Calculated properties

[TASK on r2SCAN geometries] Ge-doped BAs (F-43m, 5.7×10²⁰ cm⁻³, 1.56% of B sites substituted), regularly spaced neutral dopants, constrained to the pristine r2SCAN cell, no SO coupling (remark: not checked against measurements): Fermi-surface spectral weight of the unfolded band = 70 %, fraction of the band's weight on germanium at the Fermi surface = 7.3 %, replaced-atom character of the undoped band at the Fermi surface = 0.7 %
[HSEsol] α-quartz SiO2 in P3_221, Al replacing Si paired with F replacing O, minimum-energy configuration at every charge state (remark: the supercell may bias an open shell's anisotropy; not checked against measurements): lowest principal value of the elastic dipole tensor for q = +1, E_F = E_VBM (positive = expansive) = -1.4 eV, median eigenvalue of P_ij for q = +1 and E_F = E_v (positive = lattice expansion) = 1.6 eV, highest elastic dipole principal value for the defect with charge +1, Fermi level at the top of the valence band (expansion positive) = 5.3 eV
[HSE06 hybrid DFT] α-Al2O3 in R-3c, Ta interstitial defect, charge +1, spin 1, about S6 symmetry, nucleus: O with 4 Al at 1.84 to 1.98 Å, 4.29 Å from the atom with the most spin, mean of 6 alike: ¹⁷O isotropic hyperfine coupling constant = -0.78 MHz, anisotropic ¹⁷O hyperfine coupling constant b (A∥ = a + 2b) = -0.22 MHz, integrated spin magnetization in the atom's Voronoi volume = 0.002 electrons, spin-up minus spin-down p occupation in the atom's PAW sphere = 0.001 electrons
[HSE06 hybrid DFT] Sb on Si's site near the interface of SiO2 on Si(001) (model 3), 1.2 Å from interface 2 in a-SiO2, coordinated by 4 O (remark: one site in one model): net spin moment of the cell at charge 0 = 1 Bohr magnetons, d_min of the Sb atom (bond to O, q = 0) = 1.917 angstrom, IAO charge of the Sb atom, charge state 0 = 1.55 e, highest Hirshfeld atomic spin density, on Si, q = 0 = 0.43 Bohr magnetons
[HSE06 ΔSCF on r2SCAN+rVV10 geometries] clean 4H-SiC(11-20) surface, N atom (bonded to 2 C and Hf, and to Si of the surface; one of 3 alike) of intact adsorbed Hf(NMe2)4, surface concentration Γ = 0.93 nm⁻² (remark: not checked against measurements; partly dissociated, with a bond stretched by over 18%): N 1s binding energy minus that of N bonded to 2 C and one Hf in Hf(NMe2)4 gas = 2.11 eV
[HSE06 hybrid DFT] V_O + 2 F near the a-HfO2/a-InGaZnO4 interface, z = 2.0 Å into amorphous InGaZnO4, with z = 0 at interface 2 (remark: one site in one model; a nearby site is lower; a lower state of another sort isn't counted; a lower structure may be missing; the defect moves or rebonds away from this site; not checked against measurements): energy required to remove 2 F as free atoms, with the charge staying at +2 = 6.56 eV, −ΔE for the capture of 2 free F atoms, E_F at the VBM of a-InGaZnO4 = 6.56 eV, energy released on binding 2 free F atoms, for E_F at mid-gap of amorphous InGaZnO4 = 6.56 eV
[RPBE] Ti2N in P4_2/mnm, anti-rutile-type structure, in tension along [100], other stresses relaxed (remark: not checked against measurements): critical engineering strain ε_c at peak tensile stress = 30 %
[r2SCAN meta-GGA] amorphous phase of In-Ga-Zn-O with 1:2:1 cation stoichiometry, O atom (bonded to 1 In and 3 Zn at 1.92 to 2.18 Å), quenched sample no. 7, free of defects (remark: such values missed their lab check; a learned potential made the glass): ¹⁷O NMR quadrupolar coupling parameter C_Q = -2.51 MHz, electric field gradient asymmetry parameter = 0.34
[harmonic transition-state theory on rev-vdW-DF2] AlI3* → AlI2* + I* on Al/Co-terminated CoAl(110) with 3.3 preadsorbed PF3 per nm², in-plane cell area 0.91 nm² (remark: this method missed its lab check on clean surfaces' barriers; an adsorbed state may be short-lived; the layer rearranges into a higher form than its reference, and a lower one may exist; may be too fast, as any rise to the separated fragments isn't counted): log10 k_f(200 °C) in s⁻¹ = 9.3, log10 k_f(300 °C) in s⁻¹ = 9.8, log10 k_f(400 °C) in s⁻¹ = 10.2
[harmonic transition-state theory on optB88-vdW//rev-vdW-DF2] reaction CH* → C* + H* on Sc/Si-terminated ScSi(010) (axes c < a < b) (remark: the same calculation in rev-vdW-DF2 missed its lab check on barriers): log10 k_f(200 °C) in s⁻¹ = 1.2, log10 k_f(300 °C) in s⁻¹ = 3.2, log10 k_f(400 °C) in s⁻¹ = 4.7, base-10 logarithm of the per-site reverse rate constant in s⁻¹ at 300 °C and unit coverages = 7.2
[optB88-vdW//rev-vdW-DF2] CO adsorbed on Ir(100) (remark: the same calculation in rev-vdW-DF2 missed its lab check on binding energies): Gibbs adsorption energy within the harmonic approximation at 200 °C and 10 Pa = -1.06 eV, Gibbs adsorption energy within the harmonic approximation at 300 °C and 10 Pa = -0.83 eV, Gibbs adsorption energy within the harmonic approximation at 400 °C and 10 Pa = -0.61 eV
[DD-PBE0 on HSE06 geometries] HfO2 in Pca2_1, La replacing Hf paired with Mg replacing Hf, charge 0, spin 1/2, about C1 symmetry, nucleus: Hf with 7 O at 2.03 to 2.26 Å, 2.11 Å from the atom with the most spin (remark: the electron may be partly the host's own; the isotropic part lacks core polarization): ¹⁷⁷Hf isotropic hyperfine parameter a_iso = -19.9 MHz, ¹⁷⁷Hf anisotropic hyperfine parameter b (A∥ = a + 2b) = -0.72 MHz